crystal  system  theory  remark  static permittivity perpendicular to c (at fixed strain)  static permittivity along c (at fixed strain)
Gd-doped wurtzite GaN with Gd on 16.7% of cation sites  (0001) film, biaxial strain ε = -3%, one quasi-random cation arrangement in a Ga₄₀Gd₈N₄₈ cell  DFT-LDA  not checked against measurements  10.72  12.14
wurtzite AlN with Sr on 12.5% of the cation sites and Sn on 12.5% of the cation sites  stress-free, one quasi-random Al36Sr6Sn6N48 cell  r²SCAN+rVV10  -  9.62  10.69
Sc-doped wurtzite GaN with Sc on 50% of cation sites  (0001) film, biaxial strain ε = +1%, one quasi-random cation arrangement in a Ga₂₄Sc₂₄N₄₈ cell  DFT-LDA  not checked against measurements  11.73  18.52
wurtzite AlN with Sc on 50% of the cation sites, with the dopants filling adjacent basal planes in turn  stress-free, Al24Sc24N48 cell  r²SCAN+rVV10  -  10.45  11.73
(Mg, Hf)-codoped w-Al₀.₆₇Sc₀.₃₃N with Mg on 2.08% and Hf on 2.08% of cation sites  fully relaxed, single Al₃₀Sc₁₆HfMgN₄₈ SQS  GGA-PBEsol  -  10.06  14.45
wurtzite AlN with an In cation site fraction of 25% and every dopant column along c fully occupied  σ = 0, Al₃₆In₁₂N₄₈ supercell  r²SCAN  -  8.79  10.20
(Zn, Zr)-codoped w-Al₀.₇₅Sc₀.₂₅N with Zn on 4.17% and Zr on 4.17% of cation sites  fully relaxed, single Al₃₂Sc₁₂Zr₂Zn₂N₄₈ SQS  DFT-LDA  -  9.92  13.73
La-doped wurtzite Al₀.₇₅Sc₀.₂₅N with La on 4.17% of cation sites  fully relaxed, single Al₃₄Sc₁₂La₂N₄₈ SQS  HSE  -  9.71  12.81
wurtzite ZnO with 4.17% uncompensated vacancies on the oxygen sublattice  σ = 0, Zn₄₈O₄₆ supercell  r²SCAN+rVV10  not checked against measurements  9.21  9.92
B-doped wurtzite GaN with B on 8.33% of cation sites  (0001) film, biaxial strain ε = +3%, one quasi-random cation arrangement in a Ga₄₄B₄N₄₈ cell  DFT-LDA  not checked against measurements  10.99  11.23
(Mg, V)-codoped w-AlN with Mg on 25% and V on 12.5% of cation sites  fully relaxed, single Al₃₀Mg₁₂V₆N₄₈ SQS  GGA-PBEsol  the gap is narrow, which makes responses unsure  10.90  14.11
wurtzite Al₀.₇₅Sc₀.₂₅N with hafnium substituted on 6.25% of cation sites and a compensating cation-vacancy concentration of 2.08% of cation sites  (0001) film, biaxial strain ε = -2%, one quasi-random cation arrangement in an Al₃₂Sc₁₂Hf₃N₄₈ cell  r²SCAN  not checked against measurements  9.30  13.65
Dy-doped wurtzite AlN with Dy on 8.33% of cation sites  fully relaxed, single Al₄₄Dy₄N₄₈ SQS  r²SCAN+rVV10  -  8.43  10.18
wurtzite AlN with Li on 4.17% of the cation sites and Ta on 4.17% of the cation sites  stress-free, one quasi-random Al44Li2Ta2N48 cell  HSE  -  8.17  10.31
(Zn, Zr)-codoped w-AlN with Zn on 16.7% and Zr on 16.7% of cation sites  fully relaxed, single Al₃₂Zn₈Zr₈N₄₈ SQS  r²SCAN+rVV10  -  10.07  13.79
wurtzite ZnO with a Mg cation site fraction of 50% and every dopant column along c fully occupied  σ = 0, Zn₂₄Mg₂₄O₄₈ supercell  r²SCAN  not checked against measurements  6.74  7.74
Y-doped wurtzite AlN with Y on 50% of cation sites  fully relaxed, single Al₂₄Y₂₄N₄₈ SQS  DFT-LDA  -  11.79  16.95
wurtzite AlN with Ca on 8.33% of the cation sites and Ti on 8.33% of the cation sites  (0001) film at +1% biaxial strain, one quasi-random Al40Ca4Ti4N48 cell  r²SCAN  not checked against measurements  9.22  11.62
(Mg, Ta)-codoped w-GaN with Mg on 8.33% and Ta on 4.17% of cation sites  fully relaxed, single Ga₄₂Mg₄Ta₂N₄₈ SQS  GGA-PBEsol  not checked against measurements  10.42  11.65
(Ca, Ti)-codoped w-AlN with Ca on 16.7% and Ti on 16.7% of cation sites  (0001) film, biaxial strain ε = +3%, one quasi-random cation arrangement in an Al₃₂Ca₈Ti₈N₄₈ cell  DFT-LDA  not checked against measurements  11.26  14.25
(Ca, Zr)-codoped w-AlN with Ca on 8.33% and Zr on 8.33% of cation sites  (0001) film, biaxial strain ε = -2%, one quasi-random cation arrangement in an Al₄₀Ca₄Zr₄N₄₈ cell  GGA-PBEsol  not checked against measurements  9.38  11.51
Cd-doped wurtzite ZnO with Cd on 25% of cation sites  fully relaxed, single Zn₃₆Cd₁₂O₄₈ SQS  r²SCAN  not checked against measurements  9.73  10.67
Cd-doped wurtzite ZnO with Cd on 8.33% of cation sites  fully relaxed, single Zn₄₄Cd₄O₄₈ SQS  r²SCAN  not checked against measurements  9.11  9.99
Sc-doped wurtzite GaN with Sc on 12.5% of cation sites  fully relaxed, single Ga₄₂Sc₆N₄₈ SQS  HSE  not checked against measurements  9.68  11.09